Simulation summary

- amorphous SiO2 surface with OH at an areal density of 4.1 nm⁻², C atom (in C6H6N; bonded to H and 2 C; one of 5 alike) of the adsorbed product of the step OH* + aniline → NHPh* + H2O, coverage 0.69 per nm²: r²SCAN+rVV10 (remark: one small patch, and a learned potential made the glass; the surface is metastable, as it has a lower form; the product may have lower forms) d(C–H) 1.08 Å, C–C bond length 1.39 Å, height above the topmost non-hydrogen atom of the adsorbate-free surface -0.5 Å